Simulation summary

r²SCAN+rVV10 run on adsorbate-free Pd (111) facet, Cl atom (bonded to 3 Pd of the surface) of the adsorbed product of the step TiCl4 → TiCl3* + Cl*, coverage 0.95 per nm² (remark: the product may have lower forms) finished: Cl(adsorbate)-Pd(surface) bond distance = 2.44 Å, height above the topmost non-hydrogen atom of the adsorbate-free surface = 1.8 Å